Computed values

compound	symmetry	system	method	remark	result	experimental value
L12 AuCu3	-	-	PBEsol	-	lattice parameter along the a axis 3.715 Å	a = 3.75 Å (L1_2)
TaPd2	Immm	Mn dopant on a Pd site (MnPd), 1 of 18 replaced	r2SCAN	-	lattice parameter along the a axis 2.849 Å; lattice parameter b 3.876 Å; c lattice constant 8.445 Å; mean dopant–neighbour distance over the 12 closest atoms 2.797 Å; volumetric strain based on volume per atom 0.056 %	-
Ni2Cu4Al9	P-3m1	Co dopant on a Cu site (CoCu) (next to 8 Al and 3 Ni), 1 of 12 replaced	r2SCAN	-	lattice parameter along the a axis 4.078 Å; c lattice constant 14.69 Å; mean dopant–neighbour distance over the 11 closest atoms 2.531 Å; volumetric strain based on volume per atom -0.512 %	-
W2B	I4/mcm	Hf substituting for W, 1 in 16	r2SCAN	-	lattice parameter along the a axis 5.584 Å; c lattice constant 4.783 Å; mean dopant–neighbour distance over the 15 closest atoms 2.801 Å; volumetric strain based on volume per atom 1.335 %	-
Pd15SiAl16	Fm-3m	-	r2SCAN	-	lattice parameter along the a axis 12.22 Å	-
TaFeCo4	F-43m	-	r2SCAN	-	lattice parameter along the a axis 6.621 Å	-
WSSe	P-6m2	Br dopant on a S site (BrS), 1 of 8 replaced	r2SCAN+D3(BJ)	-	lattice parameter along the a axis 3.248 Å; c lattice constant 12.81 Å; mean dopant–neighbour distance over the 3 closest atoms 2.664 Å; volumetric strain based on volume per atom 1.599 %	-
BeCd3Zn2Te6	P1	Mn dopant on a Zn site (MnZn) (site 1 of 2), 1 of 4 replaced	r2SCAN	-	lattice parameter along the a axis 4.397 Å; lattice parameter b 7.291 Å; c lattice constant 11.77 Å; mean dopant–neighbour distance over the 4 closest atoms 2.728 Å; volumetric strain based on volume per atom 0.889 %	-
Al8P7As	Pm	-	r2SCAN	-	lattice parameter along the a axis 6.739 Å; lattice parameter b 3.891 Å; c lattice constant 12.91 Å	-
Ti2Pt2SSe7	P3m1	-	r2SCAN+D3(BJ)	-	lattice parameter along the a axis 3.624 Å; c lattice constant 22.66 Å	-
CdAl2Te4	P-42m	Ge dopant on an Al site (GeAl), 1 of 8 replaced	r2SCAN	-	lattice parameter along the a axis 6.032 Å; c lattice constant 6.368 Å; mean dopant–neighbour distance over the 4 closest atoms 2.772 Å; volumetric strain based on volume per atom 0.617 %	-
ScCuB	Cmcm	-	r2SCAN	-	lattice parameter along the a axis 3.440 Å; lattice parameter b 13.94 Å; c lattice constant 3.126 Å; mass per unit volume 5.288 g/cm^3; mean distance to the closest neighbouring atom 2.233 Å; shortest interatomic distance 1.772 Å	-
NbTi3O8	Pmm2	-	r2SCAN	-	lattice parameter along the a axis 3.855 Å; lattice parameter b 6.068 Å; c lattice constant 8.933 Å	-
ZnTiF6 (zinc fluorotitanate)	R-3	Cd dopant on a Zn site (CdZn), 1 of 4 replaced	r2SCAN	doubtful	lattice parameter along the a axis 5.170 Å	-
Ga2Al4N5As	Cm	C dopant on a N site (CN) (site 2 of 5), 1 of 10 replaced	r2SCAN	-	lattice parameter along the a axis 17.47 Å; lattice parameter b 3.182 Å; c lattice constant 5.343 Å; mean dopant–neighbour distance over the 4 closest atoms 1.957 Å; volumetric strain based on volume per atom 0.437 %	-
Sc3P2	Pnma	Sb dopant on a P site (SbP) (7-fold site), 1 of 16 replaced	r2SCAN	-	lattice parameter along the a axis 6.989 Å; lattice parameter b 3.790 Å; c lattice constant 14.53 Å; mean dopant–neighbour distance over the 7 closest atoms 2.826 Å; volumetric strain based on volume per atom 1.828 %	-
HfSn2S2Se4	P3m1	-	r2SCAN+D3(BJ)	-	lattice parameter along the a axis 3.753 Å; c lattice constant 18.43 Å	-
Sr2AgCu3P4	C222	Mn dopant on a Cu site (MnCu) (5-fold site), 1 of 9 replaced	r2SCAN	-	lattice parameter along the a axis 5.984 Å; lattice parameter b 6.003 Å; c lattice constant 9.794 Å; mean dopant–neighbour distance over the 5 closest atoms 2.236 Å; volumetric strain based on volume per atom -0.282 %	-
Ir2CuO6	P42/mnm	-	r2SCAN	-	lattice parameter along the a axis 4.465 Å; c lattice constant 9.334 Å; mass per unit volume 9.708 g/cm^3; mean distance to the closest neighbouring atom 1.921 Å; shortest interatomic distance 1.908 Å	-
RbCl2F	Cm	O substituting for F, 1 in 9	PBEsol	-	lattice parameter along the a axis 8.363 Å; lattice parameter b 4.642 Å; c lattice constant 6.585 Å; average nearest-neighbor distance at the doped site 1.616 Å; volumetric strain based on volume per atom -0.297 %	-
Y4Pd2Ag	R-3m	In dopant on a Pd site (InPd), 1 of 8 replaced	r2SCAN	-	lattice parameter along the a axis 5.005 Å; c lattice constant 24.27 Å; mean dopant–neighbour distance over the 8 closest atoms 3.200 Å; volumetric strain based on volume per atom 1.812 %	-
In7P2As4Sb	Cm	Si dopant on an In site (SiIn) (site 7 of 7), 1 of 21 replaced	r2SCAN	-	lattice parameter along the a axis 7.464 Å; lattice parameter b 4.331 Å; c lattice constant 24.71 Å; mean dopant–neighbour distance over the 4 closest atoms 2.430 Å; volumetric strain based on volume per atom -0.825 %	-
NpIrSn	P-62m	Sb dopant on a Sn site (SbSn), 1 of 9 replaced	PBEsol	-	lattice parameter along the a axis 7.307 Å; c lattice constant 3.972 Å; mean dopant–neighbour distance over the 4 closest atoms 2.741 Å; volumetric strain based on volume per atom 0.111 %	-
CuCr5Se8	I-4m2	-	r2SCAN	-	lattice parameter along the a axis 7.417 Å; c lattice constant 10.49 Å	-
TaN	P-62m	-	r2SCAN	-	lattice parameter along the a axis 5.210 Å; c lattice constant 2.913 Å	a = 5.185, c = 2.908 Å (ε, hexagonal, powder, Debye-Scherrer X-ray diffraction)
Li2TaNbO6	P4mm	W dopant on a Nb site (WNb), 1 of 4 replaced	r2SCAN	-	lattice parameter along the a axis 5.524 Å; c lattice constant 4.045 Å; mean dopant–neighbour distance over the 5 closest atoms 1.899 Å; volumetric strain based on volume per atom -0.717 %	-
GaGeSb	P-3m1	-	PBEsol	-	lattice parameter along the a axis 4.224 Å; c lattice constant 10.40 Å	-
V3Ru2Fe2	R-3m	-	r2SCAN	doubtful	lattice parameter along the a axis 4.161 Å; c lattice constant 18.16 Å; mass per unit volume 8.541 g/cm^3; mean distance to the closest neighbouring atom 2.536 Å; shortest interatomic distance 2.519 Å	-
AgGaTe2	I-42d	Pt substituting for Ag, 1 in 10	r2SCAN	-	lattice parameter along the a axis 6.348 Å; c lattice constant 12.07 Å; mean dopant–neighbour distance over the 4 closest atoms 2.626 Å; volumetric strain based on volume per atom -0.937 %	-
Sc4As2SeS	P2/m	Br dopant on a S site (BrS), 1 of 4 replaced	r2SCAN	-	lattice parameter along the a axis 6.650 Å; lattice parameter b 3.849 Å; c lattice constant 6.668 Å; mean dopant–neighbour distance over the 6 closest atoms 2.909 Å; volumetric strain based on volume per atom 1.567 %	-
delta-Pd2Al3	-	-	r2SCAN	doubtful: the k-mesh, or the interpolation on it, may be too coarse	lattice parameter along the a axis 4.227 Å; c lattice constant 5.139 Å	a = 4.21, c = 5.15 Å
RhPt5In2	Pbam	Ir dopant on a Rh site (IrRh), 1 of 4 replaced	r2SCAN	-	lattice parameter along the a axis 5.671 Å; lattice parameter b 11.35 Å; c lattice constant 3.978 Å; mean dopant–neighbour distance over the 12 closest atoms 2.820 Å; volumetric strain based on volume per atom 0.071 %	-